First-principles data

In₃P₂Sb (Imm2), (010) face, d_slab = 12.9 Å by PBEsol+D3(BJ) → surface energy σ 0.9 J/m2
TiSi (Cmmm), (010) face, d_slab = 10.3 Å by r2SCAN meta-GGA (remark: doubtful: it includes the strain energy of another functional's geometry) → surface energy σ 1.2 J/m2
T′-La₂CuO₄, (100) face, d_slab = 5.9 Å by GGA-PBEsol → surface energy σ 1.1 J/m2
rock-salt NiO, (110) face, d_slab = 5.7 Å by rev-vdW-DF2 (remark: doubtful: it includes the strain energy of another functional's geometry) → surface energy σ 1.1 J/m2
ordered Mg₀.₂₅Cd₀.₂₅Zn₀.₅S (P3m1), (112̄0) face, d_slab = 3.9 Å by GGA-PBEsol → surface energy σ 0.4 J/m2
MgCo₂ (P6₃/mmc), (101̄0) face, d_slab = 12.3 Å by GGA-PBEsol → surface energy σ 1.8 J/m2
Te2GeO6 (P21/c), (010) surface, 10.3 Å film by GGA-PBEsol → surface energy σ 0.8 J/m2
Ni₃Sn₂Sb₂ (C2/m), (001) face, d_slab = 15.3 Å by GGA-PBEsol → surface energy σ 0.9 J/m2
PdNiGe₂ (Pmc2₁), (010) face, d_slab = 6.0 Å by BLYP (remark: doubtful: it includes the strain energy of another functional's geometry) → surface energy σ 0.8 J/m2
TiNiGe₂ (Pmn2₁), (100) face, d_slab = 7.7 Å by DFT-LDA (remark: doubtful: it includes the strain energy of another functional's geometry) → surface energy σ 1.5 J/m2
Ni₂GaBi (Pmn2₁), (100) face, d_slab = 4.0 Å by SevenNet-0 (machine-learned potential) → surface energy σ 1.0 J/m2
RuP (Pnma), (100) face, d_slab = 11.0 Å by GGA-PBE (remark: doubtful: it includes the strain energy of another functional's geometry) → surface energy σ 2.2 J/m2
MgPbSSe (R3m), (112̄0) face, d_slab = 6.1 Å by GGA-PBEsol (remark: doubtful: it includes the strain energy of another functional's geometry) → surface energy σ 0.7 J/m2
AuCu₂Al (Pmmm), (110) face, d_slab = 8.8 Å by GGA-PBEsol → surface energy σ 1.1 J/m2
HgP₄ (P2₁/c), (010) face, d_slab = 15.6 Å by r²SCAN+rVV10 → surface energy σ 0.9 J/m2
alpha-quartz SiO2 (P3121), (0001) surface, 5.5 Å film by BKS (force field) → surface energy σ 3.6 J/m2 [measured: SiO2 (quartz, P3121): mean surface energy 0.78 J/m² (powder)]
NaHg (Cmcm), (001) surface, 10.7 Å film by rev-vdW-DF2 (remark: doubtful: it includes the strain energy of another functional's geometry) → surface energy σ 0.3 J/m2
Heusler Co₂MnGa (Fm3̄m), (110) face, d_slab = 8.1 Å by MACE-MPA-0 (machine-learned potential) → surface energy σ 2.0 J/m2
AlCu (P-6m2), (11-20) surface, 13.8 Å film by GGA-PBE (remark: doubtful: it includes the strain energy of another functional's geometry) → surface energy σ 1.1 J/m2
Li₂O (Fm3̄m), (111) face, d_slab = 10.6 Å by DFT-LDA (remark: doubtful: it includes the strain energy of another functional's geometry) → surface energy σ 0.8 J/m2
Tl3AsSe2S (Cm), (010) surface, 4.8 Å film by GGA-PBEsol → surface energy σ 0.3 J/m2
SrPtAs (P6₃/mmc), (112̄0) face, d_slab = 8.4 Å by DFT-LDA → surface energy σ 1.1 J/m2
ZrSiO₄ (I4̄m2), (100) face, d_slab = 5.6 Å by rigid-ion Morse (force field) → surface energy σ 1.7 J/m2
rutile VO₂, (001) face, d_slab = 4.3 Å by GGA-PBE → surface energy σ 1.4 J/m2
AsSbSTe₂ (C2/m), (010) face, d_slab = 6.1 Å by GGA-PBE → surface energy σ 0.3 J/m2
ordered W₀.₅Mo₀.₅Si₂ (Cmme), (110) face, d_slab = 3.9 Å by rSCAN (remark: doubtful: it includes the strain energy of another functional's geometry) → surface energy σ 2.5 J/m2
V₂CSi (R3̄m), (112̄0) face, d_slab = 5.7 Å by PET-OMAD-S (machine-learned potential) → surface energy σ 2.7 J/m2
Ta₄N₅ (I4/m), (001) face, d_slab = 8.5 Å by PET-OMat-S (machine-learned potential) → surface energy σ 1.2 J/m2
FeCo₅ (P2/m), (001) face, d_slab = 6.0 Å by EAM (force field) → surface energy σ 2.0 J/m2
Ag₂GeS₃ (Cmc2₁), (010) face, d_slab = 10.6 Å by GGA-PBE → surface energy σ 0.2 J/m2
CsCl-type PdAl, (110) face, d_slab = 8.7 Å by MEAM (force field) → surface energy σ 1.5 J/m2
zinc-blende ZnSe (F4̄3m), (110) face, d_slab = 10.0 Å by GGA-PBEsol → surface energy σ 0.4 J/m2 [measured: surface energy 0.6 J/m² ((110) face, fracture energy, fracture experiments)]